Computed values

Q: What does HSE06+D3 give for MgZn2O3 (space group Cmc21) (remark: with a line 88% as strong at 451 cm⁻¹)?
A: The ν (strongest IR line, HSE06) is 416 cm-1.